transition-state theory on rev-vdW-DF2//r2SCAN+rVV10 run on otherwise clean GaSb(110), reaction C2H5* + H* → C2H6(g) (recombinative desorption) at two bonded surface atoms (Ga-C2H5 and Sb-H), 1.58 nm² cell (remark: r2SCAN+rVV10 missed its lab check on barriers) finished: decadic logarithm of the kinetic constant for passing over the barrier, k in s⁻¹, at 400 °C = 4.2, decadic logarithm of the kinetic constant for passing over the barrier, k in s⁻¹, at 550 °C = 5.7, decadic logarithm of the kinetic constant for passing over the barrier, k in s⁻¹, at 700 °C = 6.8
r2SCAN ΔSCF on r2SCAN+rVV10 geometries run on amorphous HfO2 surface with OH at an areal density of 6.7 nm⁻², surface O atom (bonded to H and Hf, and to Hf of the adsorbate; 0.1 Å above the adsorbate-free surface's top heavy atom) beside reacted Hf(NEtMe)4 (turned into C12H33HfN4 (with H from the slab, on O)), coverage 0.42 × 10¹⁴ cm⁻² (remark: its lab check passed, but had no case like this; one small patch, and a learned potential made the glass; other products may be lower) finished: O 1s binding energy (referenced to the vacuum level of the adsorbate-free surface, calibrated to one measured line) = 536.08 eV, ΔEB(O 1s) relative to the substrate line = 1.73 eV, initial-state contribution to the O 1s core-level shift relative to the substrate peak = 0.70 eV, final-state component of the O 1s CLS (referenced to the substrate line) = 1.03 eV
r2SCAN+rVV10 run on α-AlF3(01-12), five-coordinated site, ligand transfer F* + AlCl(CH3)2 → Cl* + AlF(CH3)2, which hands Cl to a top Al atom (originally bonded to 5 F), in-plane supercell area: 1.92 nm2 (remark: not checked against measurements; the ligand ends on another atom) finished: ΔE_rxn (separated reactants → separated products) = 0.14 eV
r2SCAN+rVV10 run on α-cristobalite SiO2(101) with 4.9 single silanols per nm², reaction Zn-O-H* + TiCl4 → Zn-O-TiCl3* + HCl (next cycle's ligand exchange; following O-H* + ZnMe2 → O-ZnMe* + CH4 and then O-ZnMe* + H2O → O-Zn(OH)* + CH4; the grafted Zn is bonded to one O and one OH of the surface), 1.63 nm² cell (remark: this method missed its lab check on barriers; other bonds change too) finished: ΔE‡ from the start of the reaction path = 0.90 eV, TS energy relative to isolated reactants = -0.66 eV, reverse activation barrier Ea,r with respect to the adsorbed products = 0.13 eV, effective barrier with desorption included (largest climb from any state to a later one along the reaction path) = 1.12 eV
r2SCAN+rVV10 run on single Co atom adsorbed on the Cu(100) surface at 1/4 ML Cl coverage (remark: this method missed its lab check on metal adatoms; the added element's arrangement is assumed) finished: adatom binding energy relative to the free atom (negative = bound) = -3.695 eV
G₀W₀@r2SCAN + r2SCAN relaxation energies run on GaAl7N8 (Cm), interstitial Ar, an ordered alloy (remark: the carriers may be the host's own; a lower state may be missing; the host's gap may be too narrow; not converged with the cell's size; not checked against measurements) finished: (0/+1) defect level above the top of the valence band = 1.36 eV
B3LYP-D4/C-PCM run on Hf-O bond breaking in the cluster Hf(OH)3-OZr(OH)3, modelling doped or mixed HfO2, by HF2⁻ in aqueous solution, with 3 extra explicit water molecules and 1 M etchant, route where the new group first attaches to the metal (remark: this method missed its lab check; the metal has fewer neighbors than in many solids, so may react far more easily than its film; the metal may hold too few waters; ωB97M-V's barriers on metals are below measured ones; forms with a further bridge, which can be much lower, were left out) finished: Gibbs energy change at 25 °C on going from the structure at the foot of the ωB97M-V barrier to the one at its top = 58.1 kJ/mol
DFT-r2SCAN run on one argon atom introduced into the amorphous Ti35Si22N43 structure, average over simulation cells, zero-point energy not included (remark: not checked against measurements; leaves out a cell with no converged saddle; for H in metallic glasses such barriers are mostly above the measured ones; a learned potential made the glass) finished: activation energy for permeation per atom, referenced to gaseous Ar = 7.53 eV
r2SCAN+rVV10 run on clean AlN(10-10) surface, etch step *Al + *NH2 + HBr(g) → *Al-Br + NH3(g) (HBr turning NH2 into NH3; once the site has reacted with 2 HBr), lateral cell size: 0.93 nm² finished: change in perpendicular dipole moment per cell from the starting surface to the end of the step (positive towards the vacuum, any evolved gas removed) = 0.09 e Å
ωB97X-D3(BJ) run on reactant complex of the gas-phase reaction Mo((CH3)3CN)2(N(CH3)2)2 + SiH3OH → Mo((CH3)3CN)2(N(CH3)2)(OSiH3) + HN(CH3)2, singlet; second reactant: a molecular model of a lone silanol, in its smallest model; surface modeled: silica finished: d(Mo–N) for the bond broken by the reaction = 1.99 Å, bond order (Mayer) of the Mo–N bond broken on going from reactants to products = 0.69, d(H–O) for the bond broken by the reaction = 0.99 Å, bond order (Mayer) of the H–O bond broken on going from reactants to products = 0.83, Mo-O internuclear distance for the bond formed in going from reactants to products = 3.66 Å, Mayer bond order (MBO) of the Mo–O bond created during the reaction = 0.06
r2SCAN ΔSCF on r2SCAN+rVV10 geometries run on hydroxylated monoclinic ZrO2 (-111) facet with 4.5 μ-OH groups per nm², surface Zr atom (bonded to 6 O, and to Cl of the adsorbate; 1.7 Å below the adsorbate-free surface's top heavy atom; one of 2 alike) beside intact adsorbed SiCl4, coverage 0.75 × 10¹⁴ cm⁻² (remark: its lab check passed, but had no case like this; partly dissociated, with a bond stretched by over 18%; a bond of the surface opens; less sure for a transition metal in a compound) finished: ΔEB(Zr 3d5/2) relative to the substrate line = 0.18 eV, initial-state contribution to the Zr 3d5/2 core-level shift relative to the substrate peak = 0.15 eV, final-state component of the Zr 3d5/2 CLS (referenced to the substrate line) = 0.03 eV
PBEsol on HSE06 geometries run on α-Al2O3 (R-3c, no. 167), calcium–fluorine defect pair (Ca_Al–F_O), charge -1, spin 1/2, about C1 symmetry, nucleus: Ca with 5 O at 2.08 to 2.36 Å and 1 F at 2.09 Å, part of the defect, 3.23 Å from the atom with the most spin (remark: this charge is never the stable one) finished: quadrupole coupling constant e²qQ/h of ⁴³Ca = -5.53 MHz, atomic spin population (Voronoi partitioning) = 0.113 electrons